Computed values

Calculations on a 2-atom Rh nanocluster on OH- and H-functionalized Si(100)-(2×1) (one of each per dimer, all OH along one edge of the row) (lowest-energy configuration found, surface reaction allowed) with HSE06+D3(BJ)//r2SCAN+rVV10 (remark: the same calculation in r2SCAN+rVV10 missed its lab check; may include a change of the surface itself; an atom lies within the surface; it reacts with the surface, and a lower structure may well be missing) yield an energy released per atom when isolated adatoms aggregate into the cluster (positive if exothermic) of 0.28 eV.
Calculations on an Ir cluster (n = 2) deposited on α-cristobalite SiO2(101) with 4.9 Q³ (single) silanols per nm² (most stable configuration found, no reaction with the surface) with r2SCAN+rVV10 (remark: this method missed its lab check; may include a change of the surface itself; rests on an intact structure that is metastable against reacting with the surface) yield an energy released per atom when isolated adatoms aggregate into the cluster (positive if exothermic) of 1.54 eV and a detachment energy of one atom to an isolated adatom of 3.07 eV.
With rev-vdW-DF2, we obtain for a 6-atom Mg cluster on monolayer WSe2 (lowest form found, unreacted with the surface) (remark: the same calculation in r2SCAN+rVV10 missed its lab check; rests on an intact structure that is metastable against reacting with the surface) an energy released per atom when isolated adatoms aggregate into the cluster (positive if exothermic) of 0.33 eV, a detachment energy of one atom to an isolated adatom of 0.49 eV, an energy per metal atom referenced to the bulk phase of the metal of 0.78 eV, an energy released per atom on forming the adsorbed cluster from free gas-phase atoms (positive if exothermic) of 0.59 eV, a splitting energy into 4-atom + 2-atom adsorbed clusters of 0.77 eV and a splitting energy into 3-atom + 3-atom adsorbed clusters of 0.61 eV.
With HSE06+D3(BJ)//r2SCAN+rVV10, we obtain for a 6-atom Pt cluster on bare wurtzite ZnO(10-10) (lowest form found, unreacted with the surface) (remark: the same calculation in r2SCAN+rVV10 missed its lab check; rests on an intact structure that is metastable against reacting with the surface; the program warned about an electronic state) an energy released per atom when isolated adatoms aggregate into the cluster (positive if exothermic) of 1.35 eV, an energy released per atom on forming the adsorbed cluster from free gas-phase atoms (positive if exothermic) of 4.12 eV and a splitting energy into 4-atom + 2-atom adsorbed clusters of 2.64 eV.
Calculations on 6-atom Au cluster on the Ir(111) surface (most stable configuration found, no reaction with the surface) with RPBE (remark: the same calculation in r2SCAN+rVV10 missed its lab check; a larger cell may hold a lower, longer shape) yield an energy released per atom when isolated adatoms aggregate into the cluster (positive if exothermic) of 0.09 eV, a detachment energy of one atom to an isolated adatom of 0.17 eV, an energy per metal atom referenced to the bulk phase of the metal of -0.04 eV, an energy released per atom on forming the adsorbed cluster from free gas-phase atoms (positive if exothermic) of 2.50 eV, a splitting energy into 4-atom + 2-atom adsorbed clusters of 0.26 eV and a splitting energy into 3-atom + 3-atom adsorbed clusters of 0.19 eV.
Calculations on Ni6 cluster adsorbed on the bare (100) surface of distorted cubic TaN (most stable configuration found, no reaction with the surface) with RPBE (remark: the same calculation in r2SCAN+rVV10 missed its lab check; rests on an intact structure that is metastable against reacting with the surface; a soft, vacancy-free slab, unlike the real crystal; the flat form isn't level) yield an energy released per atom when isolated adatoms aggregate into the cluster (positive if exothermic) of 0.68 eV, a detachment energy of one atom to an isolated adatom of 1.10 eV, an energy per metal atom referenced to the bulk phase of the metal of 0.72 eV, an energy released per atom on forming the adsorbed cluster from free gas-phase atoms (positive if exothermic) of 3.41 eV, a splitting energy into 4-atom + 2-atom adsorbed clusters of 1.36 eV and a splitting energy into 3-atom + 3-atom adsorbed clusters of 1.47 eV.
With PBEsol, we obtain for Pt cluster with 2 atoms on a free-standing MoS2 single layer containing V_S at one in 16 top S sites (most stable configuration found, no reaction with the surface) (remark: the same calculation in r2SCAN+rVV10 missed its lab check; each separated part has a vacancy of its own; a much lower form may have been missed; the flat form isn't level) an energy released per atom when isolated adatoms aggregate into the cluster (positive if exothermic) of -1.17 eV and a detachment energy of one atom to an isolated adatom of -2.34 eV.
Calculations on Cu_3/GaN(10-10) (clean surface) (most stable configuration found, no reaction with the surface) with r2SCAN+rVV10 (remark: this method missed its lab check) yield an energy released per atom when isolated adatoms aggregate into the cluster (positive if exothermic) of 0.56 eV, a detachment energy of one atom to an isolated adatom of 0.99 eV, an energy per metal atom referenced to the bulk phase of the metal of 1.04 eV and an energy released per atom on forming the adsorbed cluster from free gas-phase atoms (positive if exothermic) of 3.10 eV.
Calculations on a 2-atom W cluster on W(110), with half a layer of O in threefold hollows (2×1) (lowest-energy configuration found, surface reaction allowed) with RPBE (remark: the same calculation in r2SCAN+rVV10 missed its lab check; it reacts with the surface, and a lower structure may well be missing) yield an energy released per atom when isolated adatoms aggregate into the cluster (positive if exothermic) of 0.96 eV, an energy per metal atom referenced to the bulk phase of the metal of 1.24 eV and an energy released per atom on forming the adsorbed cluster from free gas-phase atoms (positive if exothermic) of 6.41 eV.
Calculations on Ta_3 on TiN(111) whose next N layer is fully replaced by NH (lowest-energy configuration found, surface reaction allowed) with RPBE (remark: the same calculation in r2SCAN+rVV10 missed its lab check; it reacts with the surface, and a lower structure may well be missing; an idealized termination) yield an energy released per atom when isolated adatoms aggregate into the cluster (positive if exothermic) of -0.49 eV, an energy per metal atom referenced to the bulk phase of the metal of 0.41 eV and an energy released per atom on forming the adsorbed cluster from free gas-phase atoms (positive if exothermic) of 7.06 eV.
Calculations on Mo_2/RuAl(110) (clean surface) (most stable configuration found, no reaction with the surface) with RPBE (remark: the same calculation in r2SCAN+rVV10 missed its lab check) yield an energy released per atom when isolated adatoms aggregate into the cluster (positive if exothermic) of 0.06 eV, a detachment energy of one atom to an isolated adatom of 0.11 eV, an energy per metal atom referenced to the bulk phase of the metal of 1.35 eV and an energy released per atom on forming the adsorbed cluster from free gas-phase atoms (positive if exothermic) of 4.31 eV.
Calculations on 3-atom Rh cluster on the Al(111) surface (lowest-energy configuration found, surface reaction allowed) with PBEsol (remark: the same calculation in r2SCAN+rVV10 missed its lab check; may include a change of the surface itself; it reacts with the surface, and a lower structure may well be missing) yield an energy released per atom when isolated adatoms aggregate into the cluster (positive if exothermic) of 0.97 eV, an energy per metal atom referenced to the bulk phase of the metal of -0.73 eV and an energy released per atom on forming the adsorbed cluster from free gas-phase atoms (positive if exothermic) of 7.41 eV.
With RPBE, we obtain for a 5-atom Cu cluster on bare RuO2(110) (lowest form found, unreacted with the surface) (remark: the same calculation in r2SCAN+rVV10 missed its lab check; the slab's magnetism may be an artefact) an energy released per atom when isolated adatoms aggregate into the cluster (positive if exothermic) of 0.79 eV, a detachment energy of one atom to an isolated adatom of 1.09 eV, an energy per metal atom referenced to the bulk phase of the metal of 0.54 eV, an energy released per atom on forming the adsorbed cluster from free gas-phase atoms (positive if exothermic) of 2.50 eV and a splitting energy into 3-atom + 2-atom adsorbed clusters of 0.80 eV.
With RPBE, we obtain for Rh_3 on Mo(110)-(2×1)-O (0.5 ML, threefold hollow sites) (lowest-energy configuration found, surface reaction allowed) (remark: the same calculation in r2SCAN+rVV10 missed its lab check; it reacts with the surface, and a lower structure may well be missing) an energy released per atom when isolated adatoms aggregate into the cluster (positive if exothermic) of 0.59 eV, an energy per metal atom referenced to the bulk phase of the metal of 0.27 eV and an energy released per atom on forming the adsorbed cluster from free gas-phase atoms (positive if exothermic) of 4.72 eV.
With r2SCAN+rVV10, we obtain for 2-atom Sb cluster on the Cu(111) surface (most stable configuration found, no reaction with the surface) (remark: this method missed its lab check) an energy released per atom when isolated adatoms aggregate into the cluster (positive if exothermic) of 0.15 eV, a detachment energy of one atom to an isolated adatom of 0.30 eV and an energy released per atom on forming the adsorbed cluster from free gas-phase atoms (positive if exothermic) of 3.45 eV.
Calculations on a 2-atom Co cluster on Ti(0001) (lowest form found, unreacted with the surface) with r2SCAN+rVV10 (remark: this method missed its lab check; the slab's magnetism may be an artefact; its magnetic state differs between methods) yield an energy released per atom when isolated adatoms aggregate into the cluster (positive if exothermic) of 0.23 eV, a detachment energy of one atom to an isolated adatom of 0.46 eV and an energy released per atom on forming the adsorbed cluster from free gas-phase atoms (positive if exothermic) of 4.39 eV.